Calculated properties

the gas-phase reaction GaH2(OiPr) → GaH2(OH) + propene / ωB97M-V//PBE0-D3(BJ) (remark: not checked against measurements) / enthalpy of activation, ΔH‡, at T = 298 K for one step: 257.1 kJ/mol / Gibbs free energy of activation at 298 K and 1 bar (one step): 254 kJ/mol / Gibbs free energy of activation at 500 K and 1 bar (one step): 252 kJ/mol / Gibbs free energy of activation at 700 K and 1 bar (one step): 250 kJ/mol
zinc-blende GeSi in F-43m, La on Si's site / G0W0@r²SCAN + r²SCAN relaxation energies (remark: not converged with the cell's size; less sure for a partly filled d or f shell; a charge may not be stable; not checked against measurements) / donor level (+1/0) above Ev: 0.57 eV / acceptor level (0/−1) above Ev: 0.65 eV
solution-phase oxidation by HO2⁻ of the In–As linkage in In(OH)2(H2O)–AsH2 (a cluster mimicking InAs, with water as solvent), 3 additional explicit water molecules, 1 M etchant, stepwise oxidation, alternative to the lowest pathway found / ωB97M-V/C-PCM//B3LYP-D4 (remark: this method missed its lab check; probably too high, as this functional overestimates saddles with a long O-O bond; the metal has fewer neighbors than in many solids, so may react far more easily than its film; the metal may hold too few waters; ωB97M-V's barriers on metals are below measured ones) / Gibbs free energy of activation ΔG‡ at 25 °C for the greatest climb from the reactants or any previously reached minimum: 124.0 kJ/mol
third transition state in the aqueous cleavage of the Si-O bond of SiF3-OSi(OSiH3)3 (a cluster model of SiO2) by F⁻, 3 further explicit waters, etchant at 1 mol/L, associative path; at this point: 3 H transfers / B3LYP-D4/C-PCM / interatomic distance r(Si-O) for the bond to the departing group: 1.821 Å / magnitude of the imaginary frequency ν‡: 343 cm-1
tetragonal P42/nmc ZrO2 co-doped with La on 12.5% of cation sites and F on 6.25% of anion sites, cell and ions relaxed to zero stress, single Zr28La4O60F4 SQS cell / r²SCAN+rVV10 (remark: not checked against measurements; the tetragonal cell is distorted, and is tetragonal only on average) / B_VRH: 187 GPa / isotropic aggregate shear modulus, (GV + GR)/2: 65 GPa
amorphous oxide with a metal composition of In:Ga:Zn = 3:1:2, H atom (neighbours In at 1.78 Å (which has 5 O), Ga at 2.16 Å (4 O); nearest O at 2.35 and 2.54 Å) at interstitial H (charge -1; as H on metal; nearest metals In at 1.8 Å, Ga at 2.2 Å, Zn at 2.3 Å, In at 3.1 Å and In at 3.3 Å) / HSE06 on r²SCAN geometries (remark: such values missed their lab check, which had only other elements; a learned potential made the glass; usually not the lowest form at this charge) / ²H quadrupolar coupling constant (C_Q): 0.062 MHz / asymmetry ηQ of the quadrupole coupling tensor: 0.12
gaseous ZnCl(NEtMe), name: chloro(ethylmethylamido)zinc / ωB97M-V//ωB97X-D3(BJ) / cation relaxation energy (E_relaxed − E_neutral geometry): -0.17 eV
gaseous ScCp2⁻, triplet, anion of: bis(cyclopentadienyl)scandium / ωB97X-D3(BJ) (remark: a ground state's spin is unsure; more diffuse functions might bind the anion more; the ion is at best metastable) / zero-point energy EZP: 4.547 eV
gas-phase reaction AlH(CH3)2 → Al(CH3)2 + H / ωB97M-V//PBE0-D3(BJ) (remark: not checked against measurements) / ΔHr(T = 298 K): 362.9 kJ/mol
gas-phase dissociative electron attachment e⁻ + SbH2(NMe2) → SbH(NMe2) + H⁻ / CCSD(T)//ωB97X-D3(BJ) (remark: not checked against measurements) / thermochemical onset at 0 K: 1.94 eV
gas-phase conversion of Ta(CH3)3Cl2 to Ta(SiH3)(CH3)3Cl via silylation by Si2H6 with release of SiH3Cl / ωB97X-D3(BJ) / length of the newly formed Ta–Si bond in the first product: 2.58 Å / Ta–Si Mayer bond order in the first product (new bond): 1.01 / charge on Ta in the first product from Hirshfeld population analysis: 0.59 e / d(Si–Cl) of the new bond in the second product: 2.05 Å / Mayer's bond order for the new silicon-chlorine bond in the second-listed product: 1.13 / Si Hirshfeld charge (product 2): 0.34 e
α-quartz SiO2 in P3221, interstitial Cu, net spin 1 μB at charge 0 and 0 μB at charge -1, in a metastable form at charge -1 / DD-r²SCAN + one-dimensional multiphonon theory with HSE06 coupling (remark: one charge is never the lowest (negative U); from an extrapolated curve; such values missed their lab check badly, and real capture can be far faster) / electron capture cross section by direct multiphonon emission at 300 K for the defect in charge state 0: 1.1e-15 cm²